First-principles data

Formula, Symmetry, System, Theory, Remark, Result
Ga dangling bond (back-bonds to two As and one O) near Al2O3 on In0.5Ga0.5As(001) with a cation-terminated surface, -, "0.5 Å into the In0.5Ga0.5As from interface 1, the upper cation-terminated (001) face of In0.5Ga0.5As against Al2O3, total charge +1, reaction: Ga-H + H on an anion → bare Ga + H2", r²SCAN + harmonic transition-state theory, "one path at one site in one model; only H's modes are counted, with one too many at the saddle; no tunnelling; not checked against measurements", KIE (kH/kD) of the forward reaction at 125 °C 2.0; KIE (kH/kD) of the forward reaction at 400 °C 1.4; reverse H/D kinetic isotope effect at 125 °C 1.1; reverse H/D kinetic isotope effect at 400 °C 1.2
Ga_S in free-standing monolayer 2H-WS2, -, -, HSE06 hybrid DFT, "such sites, shapes and spins missed their lab check", "net spin magnetic moment (q = +1) 0.0 μ_B; nearest-neighbor distance of the Ga atom (to W) in the +1 charge state 3.36 Å; atomic charge of Ga by Bader partitioning, total charge +1 0.60 e; net spin magnetic moment (q = 0) 1 μ_B; nearest-neighbor distance of the Ga atom (to W) in the 0 charge state 3.22 Å; atomic charge of Ga by Bader partitioning, total charge 0 0.48 e"
amorphous oxide of In and Zn in the atomic ratio 1:5, -, "Zn atom (bonded to 4 O; 3.99 Å from the defect) at an O vacancy (charge +2; the missing O was bonded to 4 Zn; nearest metals Zn at 2.1 Å, Zn at 2.5 Å, Zn at 2.6 Å, Zn at 2.7 Å and Zn at 3.7 Å)", LAK on r²SCAN geometries, such values missed their lab check; a learned potential made the glass; includes a lasting rearrangement of the glass, ⁶⁷Zn C_Q -25.1 MHz
CaMgSi2O6 in the amorphous state, -, "reaction Si-O + H2O → Si-OH + H-O of one molecule with one Si-O bond, one site chosen for a low-lying TS, bond length 1.61 Å, attacked Si neighbors: 4 O, leaving O neighbors: 1 Si + 3 Ca, angles to the bond: 94°, 105°, 136°", PBE0-D3(BJ) on r²SCAN+rVV10 geometries, "barely checked against measurements; a learned potential made the glass; other bonds change too; probably about 0.2 eV too low, to judge by coupled cluster on molecules; the search is unsure in glasses with a metal; the highest of 2 saddles; the attacked bond doesn't fully break", energy of the transition state with respect to the separated reactants (free molecule and glass) 0.23 eV
dissociation step *C2H5 → *CH3 + *CH2 on the (111) facet of Al3Sc terminated by both Al and Sc, -, -, rev-vdW-DF2, -, "transition-state C–C bond length for the bond being broken 2.18 Å; magnitude of the imaginary frequency at the transition state in the rigid-slab approximation 571 cm-1; net Bader charge of the adsorbate at the transition state -1.28 e; ZPE correction to Ea,fwd -0.11 eV"
amorphous In-Ga-Zn oxide (In:Ga:Zn = 2:1:1), -, "In atom (with a share of the trapped electrons; neighbours O at 2.15, 2.19, 2.23, 2.36 and 2.64 Å; nearest metal In at 3.07 Å; 3.87 Å from the defect) at interstitial H (charge -1; as a hydroxyl; nearest metals Ga at 2.5 Å, Ga at 2.6 Å, In at 2.8 Å, Ga at 3.1 Å and Ga at 3.1 Å)", r2SCAN meta-GGA, "not checked against measurements; a learned potential made the glass; it may ionize in a larger cell; metals trap two of the electrons, and in HSE06 such forms are almost never as stable as charge +1; includes a lasting rearrangement of the glass; without the cell's charged background, about 0.2 eV higher per unit of positive charge; with the core hole its sign may differ", "In 1s binding energy shift without final-state effects, relative to the In average in the defect-free film 0.29 eV; initial-state ΔBE(In 1s) vs. the same atom without the defect 0.24 eV"
the reactant complex of the gas-phase abstraction Ni(EtCp)2 + H → Ni(cyclo[C(CHCH3)CHCHCHCH])(EtCp) + H2, -, doublet, PW6B95-D3(BJ)//ωB97X-D3(BJ), not checked against measurements, ΔH(298 K) relative to separated reactants -69.3 kJ mol⁻¹
initial complex formed between Co(CO)2(NO) and SiH2Cl2 in the gas phase before the oxidative-addition step that yields CoH(SiHCl2)(CO)2(NO), -, in the singlet electronic state, ωB97X-D3(BJ), spin-contaminated, ΔS with respect to the free reactants at 298 K and 1 bar -160.0 J/(mol K); length of the additional Co-Cl bond between the two reactants 2.47 Å; order of the additional cobalt-chlorine bond between the two reacting species from Mayer analysis 0.31; Σq_Hirshfeld (atoms of reactant 1) -0.13 e; magnitude of the net spin population on the first reactant's atoms 0.01
gas-phase dissociative electron attachment e⁻ + 1-C4F8 → CF2CFCF2⁻ + CF3, -, parent molecule: octafluoro-1-butene, B2GP-PLYP-D3(BJ)//ωB97X-D3(BJ), not checked against measurements, thermodynamic threshold energy at 0 K 2.22 eV
Ru_2 cluster on low-cristobalite SiO2(101) with 4.9 single silanol groups per square nanometre, -, unreacted on the surface, HSE06+D3(BJ)//r²SCAN+rVV10, the same calculation in r2SCAN+rVV10 missed its lab check; rests on an intact structure that is metastable against reacting with the surface; the flat form isn't level, energy of the heaped or upright form less the flat-lying form -0.03 eV
a-In–Ga–Zn–O with cation ratio In:Ga:Zn = 1:3:6, -, "In atom (with a share of the trapped electrons; neighbours O at 2.13, 2.14, 2.17 and 2.52 Å; nearest metal Ga at 2.73 Å; 2.66 Å from the defect) at interstitial H (charge -1; as a hydroxyl; nearest metals Ga at 2.4 Å, Zn at 2.6 Å, In at 2.7 Å, In at 2.7 Å and Zn at 3.0 Å)", r2SCAN meta-GGA, "a learned potential made the glass; metals trap two of the electrons, and in HSE06 such forms are almost never as stable as charge +1", number of s electrons gained within the atom's sphere on introducing the defect 0.09
gas-phase ion-pair formation e⁻ + ZnMe2(NHMe2) → ZnMe(NHMe2)⁺ + CH3⁻ + e⁻, -, -, ωB97M-V//ωB97X-D3(BJ), not checked against measurements, thermodynamic threshold energy at 0 K 7.89 eV
unsupported 6-cation-layer (001) slab cleaved from ferroelectric o-HfO2 (Pca21), -, "polar axis along c, 1×2 cell, F⁻ adsorption on the positive face and F-for-O substitution on the negative face, 3 of each per 52 Å² cell", r²SCAN+rVV10, not checked against measurements; includes the effect of the field from its faces' net charge; it may have no barrier to the lower form; only metastable, "surface excess energy per unit area, averaged over the top and bottom surfaces and referenced to the crystal and free HF and H2O at 0 K 0.767 J/m^2; E_rel w.r.t. bulk monoclinic P21/c, HF(g) and H2O(g) at 0 K 253.8 meV per cation; E_rel with respect to the lowest minimum located for this film 12 meV per cation"
gas-phase dissociation RuMeF⁻ → RuF + CH3⁻, -, -, ωB97M-V//ωB97X-D3(BJ), not checked against measurements; a structure keeps a stray imaginary mode, dissociation energy at 0 K 4.14 eV
abstraction MoF6(g) + SiCl3(g) → MoF5(g) + SiCl3F(g), -, -, PW6B95-D3(BJ)//ωB97X-D3(BJ), the same calculation in ωB97M-V missed its lab check on transition metals' reaction enthalpies, ΔH_rxn at 298 K -279.6 kJ mol⁻¹
wurtzite GaN, -, "point defect Re_{Ga}, μ_tot(q = +4) = 0 μB, μ_tot(q = +3) = 1 μB", DD-r²SCAN, an unsure charge correction; such values missed their lab check, "vertical photoluminescence energy for electron capture at charge +4 2.69 eV; vertical valence-band-to-defect transition energy, initial charge +4 1.00 eV"
antipolar orthorhombic (Pbca) Hf0.5Zr0.5O2 with Sc on 6.25% of the cation sites and compensating vacancies on 1.56% of the O sites, -, "clamped to the polar phase's (111) plane at -2% biaxial strain, in its own lowest orientation, one quasi-random Hf15Zr15Sc2O63 cell", r²SCAN+rVV10, -, mean Bader charge on Sc atoms 2.11 e; mean Bader charge on Hf atoms 2.72 e; mean Bader charge on Zr atoms 2.68 e; mean Bader charge on O atoms -1.35 e
a-In–Ga–Zn–O with cation ratio In:Ga:Zn = 1:1:4, -, "Zn atom (bonded to 4 O; 2.15 Å from the defect) at an O vacancy (charge +2; the missing O was bonded to 1 In, 1 Ga and 2 Zn; nearest metals Ga at 2.0 Å, Zn at 2.1 Å, Zn at 2.6 Å, In at 2.7 Å and Zn at 3.2 Å)", r2SCAN meta-GGA, "not checked against measurements; a learned potential made the glass; includes a lasting rearrangement of the glass; without the cell's charged background, about 0.2 eV higher per unit of positive charge; with the core hole its sign may differ", "Zn 1s binding energy shift without final-state effects, relative to the Zn average in the defect-free film 0.74 eV; initial-state ΔBE(Zn 1s) vs. the same atom without the defect 0.48 eV"
a-C:H with a hydrogen content of 36 at.% (simulation cell C96H54), -, one CO molecule, r²SCAN on r²SCAN+rVV10 geometries, "not checked against measurements; the glass is a bond-switching model; for the intact gas, which may also react with the glass", "energy of solution at the energetically preferred site (w.r.t. the free gas, negative means bound, median of 5 model cells) -0.06 eV"
perovskite cell of 4 SrTiO3 units with co-substitution of 1 Ti by Y and 1 O by F, -, "energetically preferred among sampled configurations, mechanically free, P1 structure", r²SCAN+rVV10, not checked against measurements, average length of the bonds to strontium 2.707 Å; min. Sr bond length 2.492 Å; ECoN(Sr) 9.5; maximum displacement d_max of Sr from its ideal site 0.24 Å; average length of the bonds to titanium 1.929 Å; min. Ti bond length 1.816 Å
unsupported 8-cation-layer (011) slab cleaved from ferroelectric o-ZrO2 (Pca21), -, "polar axis along c, under +3% biaxial strain, 1 OH⁻ adsorbed on the positive surface and 1 H⁺ on the negative surface per 40 Å² cell", r²SCAN on r²SCAN+rVV10 geometries, not checked against measurements, energy of the equally strained parent crystal relative to the unstrained bulk monoclinic (P21/c) phase 99.3 meV per cation
Ni(CH3CH(CH3)NC(CH3)NC(CH3)CH3)(iPr-amd) adsorbed on Ni-terminated δ-Ni2Si(100) (axes b < a < c), -, "iPr-amd: N,N'-diisopropylacetamidinate", rev-vdW-DF2, "some starts fell apart, so it may be short-lived", net QTAIM charge on the adsorbate -0.64 e; ΔΦ_ads at an area of 1.57 nm² per adsorbate -1.63 eV; highest harmonic vibrational frequency of the adsorbate 3055 cm-1
a-In–Ga–Zn–O with cation ratio In:Ga:Zn = 3:1:2, -, "O atom (bonded to 2 In, 1 Ga and 1 Zn; 3.30 Å from the defect) at an O vacancy holding one H (charge -1; as H on metal; the missing O was bonded to 3 In and 1 Zn; nearest metals In at 1.7 Å, In at 2.1 Å, In at 2.5 Å, In at 2.7 Å and Zn at 3.7 Å)", LAK on r²SCAN geometries, "such values missed their lab check; a learned potential made the glass; it may ionize in a larger cell; metals trap two of the electrons, and in HSE06 such forms are almost never as stable as charge +1", ¹⁷O quadrupole coupling constant (C_Q) 3.08 MHz
unfunctionalized Cu2O(111), -, "ordered monolayer of the thiol C12H10S (R-SH → RS* + H*, R = biphenyl-4-yl, H* on a surface anion), 4.84 molecules/nm², 3 per cell", optB88-vdW on rev-vdW-DF2 geometries, "not checked against measurements; a non-stoichiometric surface may be more stable; the molecules pull a cation off the surface, and may etch it", energy change per molecule on reaction of the gas with the uncoated surface (negative if energy is released) -2.46 eV
Si(001)-(2×1) surface terminated with hydrogen except at the reaction site, -, "band of the rock of SiH2 bonded to C and Cl (mixed with the antisymmetric Si-C stretch of C bonded to four Si; skeletal bend at Si bonded to C, Cl and two Si; one mode per cell) at the reacting site after the step SiH2Cl2(g) → SiH2Cl* + Cl* (at the two atoms of one dimer (bare Si and bare C)), computational cell 2.4 nm² in area", DFT (PBEsol), "not checked against measurements; the product may have lower forms; rough, from few k-points", "infrared intensity per cell, sum of the two in-plane polarizations 710 km/mol"
vacancy of Te beside a vacancy of Te across the layer in free-standing monolayer 2H-MoTe2, -, -, r²SCAN+rVV10, not checked against measurements, "pairing energy (neutral pair from neutral constituents, positive if bound) 0.90 eV"
fluorinated α-Al2O3 (0001) surface with an F coverage of 15.3 nm⁻², -, "reaction Al* + F* + iPrOH(g) → Al(OiPr)* + HF(g) at a top Al atom (originally bonded to 3 O and 3 F), periodic surface cell, 1.37 nm² in area", RPBE//r²SCAN+rVV10, not checked against measurements, reaction energy of the ligand's uptake 0.93 eV
H-covered Si(110), -, "neutral In atom on Si's site, 1.25 nm² cell", HSE06-D3(BJ)//r²SCAN+rVV10, "its electronic state is in doubt; its k-points omit Γ, so the gap may be too wide", "computed gap of the thin slab with its surface states (with In in the sixth atomic layer) 0.19 eV; highest occupied level of the slab (with In in the sixth atomic layer, relative to vacuum) -5.09 eV; lowest unoccupied level of the slab (with In in the sixth atomic layer, relative to vacuum) -4.90 eV"
Si2ON2, #36, point defect Na_{Si}, r2SCAN meta-GGA, this charge state isn't settled, "closest sodium–oxygen distance, charge state -3 2.00 Å; Na dopant offset from the lattice site at q = -3 0.33 Å"
a-Si3N4 surface bearing 4.3 NH2 groups and 4.3 NH groups per nm², -, "reaction [C5H7O2]* + Ru(tmm)(CO)3 → [C5H7O2]Ru(tmm)(CO)2* + CO (Ru(tmm)(CO)3 = tricarbonyl(trimethylenemethane)ruthenium) at a full inhibitor layer of acetylacetone (enol) (bound by Hacac + NH2* → C5H7O2* + NH3; 3.4 per nm²), 1.16 nm² of surface per supercell", HSE06-D3(BJ)//r²SCAN+rVV10, not checked against measurements; its edge-sharing tetrahedra may be unusually reactive; one patch of a glass that a learned potential made; the slab has a lower form, "reaction energy with the products still adsorbed, referenced to the separated reactants 0.63 eV; energy of the separated products relative to the separated reactants 0.78 eV"
oxygen vacancy with adjacent nitrogen substitution (2 N for 2 O) close to the interface of amorphous SiO2 on amorphous InGaZnO4 (model 2), -, at a depth of 6.6 Å in amorphous InGaZnO4 from interface 1, TASK, one site in one model; a metastable level in HSE06; the glass itself may hold the carrier; the same calculation in HSE06 missed its lab check, +1/0 trap level above the valence band edge of amorphous InGaZnO4 0.28 eV
"Ge(100)-(2×1), with one H on each dimer atom", -, "ordered monolayer of the alkene C13H26 (Ge-H* + R-CH=CH2 → Ge-CH2CH2R*, R = undecyl), 3.13 molecules per nm², 1 per cell", optB88-vdW on rev-vdW-DF2 geometries, not checked against measurements, energy change per molecule on reaction of the gas with the uncoated surface (negative if energy is released) -2.62 eV